{"formula": "MgGa2S2Te2", "sg": "C2", "xc": "RS-DDH", "calculated bandgap [eV]": 2.6}